Calculated properties

BaSrTi2O6 (I4mm), -2.4% biaxial strain in the (001) plane / MACE-MPA-0 (machine-learned potential) / E(ε) − E(0): 12.22 meV atom⁻¹ / mean in-plane normal stress in the tension-positive convention: -5.530 GPa
rhombohedral GaO$_{3}$Sc (R3c), -1% uniaxial strain parallel to [0001] / DFT-PBEsol / E(ε) − E(0): 0.723 meV atom⁻¹ / σ$_{uniaxial}$ (tensile > 0): -1.934 GPa
tetragonal AlBiPd$_{4}$Y$_{4}$ (P4/m), +3% uniaxial strain parallel to [100] / PW91 (remark: doubtful) / E(ε) − E(0): 4.988 meV atom⁻¹
orthorhombic AuRbSe (Cmcm), under +1.5% shear between [001] and [010] / DFT-PBE / E(ε) − E(0): 0.186 meV atom⁻¹ / tangential stress: 0.111 GPa
InGaO3 (R32), +0.5% biaxial strain in the (0001) plane / DFT-PBEsol / E(ε) − E(0): 0.557 meV atom⁻¹ / mean in-plane normal stress in the tension-positive convention: 1.851 GPa
δ-hafnium nitride, +3% biaxial strain parallel to (001) / MACE-MPA-0 (machine-learned potential) / E(ε) − E(0): 32.10 meV atom⁻¹ / mean in-plane normal stress in the tension-positive convention: 13.71 GPa
orthorhombic CGeSeZn (I2$_{1}$2$_{1}$2$_{1}$), +1.5% biaxial strain parallel to (100) / DFT-PBEsol / E(ε) − E(0): 2.857 meV atom⁻¹ / mean in-plane normal stress in the tension-positive convention: 2.023 GPa
tetragonal BaO$_{6}$PbSnTi (P4$_{2}$/mmc), uniaxial [001] strain of -2.4%, laterally clamped / CHGNet 0.3.0 (machine-learned potential) / E(ε) − E(0): 6.110 meV atom⁻¹ / σ$_{uniaxial}$ (tensile > 0): -6.356 GPa
SnSi3CGe3 (Cm), -0.75% biaxial strain in the (001) plane / MACE-MPA-0 (machine-learned potential) / E(ε) − E(0): 0.548 meV atom⁻¹ / mean in-plane normal stress in the tension-positive convention: -0.603 GPa
tetragonal tungsten triselenide (P4/ncc), (001)-plane biaxial strain: -1.5%, cell clamped out of plane / PET-MAD-S 1.6+D3(BJ) (machine-learned potential) (remark: doubtful: it relaxed to a cell whose proportions differ from the given one's by over 8%) / E(ε) − E(0): 7.259 meV atom⁻¹ / mean in-plane normal stress in the tension-positive convention: -2.936 GPa
LiInSe2 (Pna21), -1% biaxial strain in the (010) plane / CHGNet 0.3.0 (machine-learned potential) / E(ε) − E(0): 0.349 meV atom⁻¹ / mean in-plane normal stress in the tension-positive convention: -0.208 GPa
hexagonal Au$_{5}$Sr (P6/mmm), -1.5% uniaxial strain parallel to [0001] / PET-OMat-S (machine-learned potential) / E(ε) − E(0): 0.879 meV atom⁻¹ / σ$_{uniaxial}$ (tensile > 0): -0.836 GPa
parkerite-type Bi$_{2}$Pd$_{3}$Se$_{2}$, (010)-plane biaxial strain: +3%, cell clamped out of plane / MACE-MPA-0 (machine-learned potential) / E(ε) − E(0): 13.69 meV atom⁻¹ / mean in-plane normal stress in the tension-positive convention: 2.890 GPa
trigonal ordered CuIn$_{0.25}$Ga$_{0.75}$O$_{2}$ (P$\bar{3}$m1), -1% biaxial strain parallel to (10$\bar{1}$0) / DFT-PBEsol / E(ε) − E(0): 2.736 meV atom⁻¹ / mean in-plane normal stress in the tension-positive convention: -3.616 GPa
galena (lead sulfide) (Fm$\bar{3}$m), +4.5% uniaxial strain parallel to [110] / PW91 / E(ε) − E(0): 10.17 meV atom⁻¹ / σ$_{uniaxial}$ (tensile > 0): 2.734 GPa
monoclinic ordered In$_{0.5}$Ga$_{0.5}$AlO$_{3}$ (Cm), +0.75% biaxial strain parallel to (010) / DFT-PBEsol / E(ε) − E(0): 1.124 meV atom⁻¹ / mean in-plane normal stress in the tension-positive convention: 2.513 GPa
rhombohedral C$_{5}$Mo$_{2}$Si$_{2}$Ti (R3m), +4.5% uniaxial strain parallel to [1$\bar{1}$00] / SevenNet-0 (machine-learned potential) / E(ε) − E(0): 10.96 meV atom⁻¹ / σ$_{uniaxial}$ (tensile > 0): 6.858 GPa
monoclinic Bi$_{3}$Li$_{2}$NaS$_{6}$ (C2/m), +3% biaxial strain parallel to (010) / DFT-PBEsol / E(ε) − E(0): 9.852 meV atom⁻¹ / mean in-plane normal stress in the tension-positive convention: 2.356 GPa
wurtzite BeTe (P63mc), -0.75% biaxial strain in the (0001) plane / vdW-DF-cx / E(ε) − E(0): 1.593 meV atom⁻¹ / mean in-plane normal stress in the tension-positive convention: -1.626 GPa
hexagonal ordered MoS$_{1.5}$Te$_{0.5}$ (P$\bar{6}$m2), (0001)-plane biaxial strain: +2%, cell clamped out of plane / DFT (LDA) / E(ε) − E(0): 12.48 meV atom⁻¹ / mean in-plane normal stress in the tension-positive convention: 5.141 GPa
rhombohedral Ga$_{3}$O$_{7}$P (R3m), +2% biaxial strain parallel to (0001) / PET-OMAD-S (machine-learned potential) / E(ε) − E(0): 6.280 meV atom⁻¹ / mean in-plane normal stress in the tension-positive convention: 4.436 GPa
hexagonal Sb2Te (P-3m1), -0.5% biaxial strain in the (0001) plane / PBE+D3(BJ) / E(ε) − E(0): 0.411 meV atom⁻¹ / mean in-plane normal stress in the tension-positive convention: -0.390 GPa
tetragonal Hf$_{2}$O$_{8}$SiTi (I$\bar{4}$m2), -1.2% uniaxial strain parallel to [110] / DFT-PBEsol / E(ε) − E(0): 0.759 meV atom⁻¹ / σ$_{uniaxial}$ (tensile > 0): -1.779 GPa
rhombohedral lithium antimonate (R$\bar{3}$), -4.5% biaxial strain parallel to (11$\bar{2}$0) / PET-OMAD-S+D3(BJ) (machine-learned potential) / E(ε) − E(0): 24.46 meV atom⁻¹ / mean in-plane normal stress in the tension-positive convention: -8.595 GPa
rhombohedral ordered CoGe$_{0.25}$Si$_{0.75}$ (R3), uniaxial [1$\bar{1}$00] strain of +2%, laterally clamped / DFT-PBE / E(ε) − E(0): 4.338 meV atom⁻¹ / σ$_{uniaxial}$ (tensile > 0): 6.288 GPa
CdZnTi2O6 (R3), -1% biaxial strain in the (0001) plane / MACE-MPA-0 (machine-learned potential) / E(ε) − E(0): 2.545 meV atom⁻¹ / mean in-plane normal stress in the tension-positive convention: -3.597 GPa
orthorhombic ordered NiGe$_{0.5}$Si$_{0.5}$ (Pmc2$_{1}$), uniaxial [001] strain of +3%, laterally clamped / DFT-PBE (remark: doubtful) / E(ε) − E(0): 8.564 meV atom⁻¹
hexagonal FeLiN (P6$_{3}$mc), -0.75% uniaxial strain parallel to [0001] / MACE-MPA-0 (machine-learned potential) (remark: doubtful: it relaxed to a cell whose proportions differ from the given one's by over 8%) / E(ε) − E(0): 0.189 meV atom⁻¹ / σ$_{uniaxial}$ (tensile > 0): -0.767 GPa
rhombohedral ordered Na$_{0.75}$Li$_{0.25}$Cl$_{0.75}$I$_{0.25}$ (R3m), -1% biaxial strain parallel to (0001) / DFT (LDA) / E(ε) − E(0): 0.694 meV atom⁻¹ / mean in-plane normal stress in the tension-positive convention: -0.521 GPa
trigonal ordered Cd$_{0.25}$Zn$_{0.75}$Te (P3m1), uniaxial [0001] strain of +1.5%, laterally clamped / SevenNet-l3i5 (machine-learned potential) / E(ε) − E(0): 1.771 meV atom⁻¹ / σ$_{uniaxial}$ (tensile > 0): 1.191 GPa
rhombohedral sodium indate (R$\bar{3}$m), +1.6% biaxial strain parallel to (0001) / DFT-PBEsol / E(ε) − E(0): 4.893 meV atom⁻¹ / mean in-plane normal stress in the tension-positive convention: 4.080 GPa
spinel ZnGa2O4 (Fd-3m), +3.6% uniaxial strain along [111], other dimensions held / DFT (LDA) / E(ε) − E(0): 14.10 meV atom⁻¹ / σ$_{uniaxial}$ (tensile > 0): 12.03 GPa